First-principles data

lanthanum oxide La4O in Pm-3m, no. 221, (100) surface plane / r²SCAN+rVV10 / surface formation energy 0.82 J/m²
MnFe3Ga intermetallic in P21/m, no. 11, (011) surface plane / DFT-r2SCAN / surface formation energy 1.96 J/m²